DFT results

| Formula | System | Theory | Remark | Core-level Hf 4f7/2 binding-energy shift (relative to the substrate's own line) [eV] |
|---|---|---|---|---|
| hydroxylated monoclinic HfO2(-111), with 2.3 terminal OH and 2.3 bridging OH per nm² | surface Hf atom (bonded to 6 O, and to N of the adsorbate; 1.5 Å below the adsorbate-free surface's top heavy atom; one of 2 alike) beside intact adsorbed SiH2(NEt2)2, coverage 0.57 per nm² | HSE06 ΔSCF on r2SCAN+rVV10 geometries | its lab check passed, but had no case like this; less sure for a transition metal in a compound | 0.03 |